Simulation summary

ordered In₀.₆₂₅Al₀.₃₇₅N (No. 6), O replacing N (O_N) (site 1 of 6), 1-in-16 replacement by DFT (LDA) (remark: doubtful: it includes the strain energy of another functional's geometry) → substitution energy -1.8 eV